{"formula": "ScBiAl2O6", "sg": "R3", "xc": "DFT (PBE)", "lowest zone-center optical phonon frequency (negative if imaginary) [cm-1]": 126.4, "one-third of the trace of the high-frequency dielectric tensor": 5.241, "orientationally averaged refractive index in the long-wavelength limit": 2.289, "ne − no": -0.023}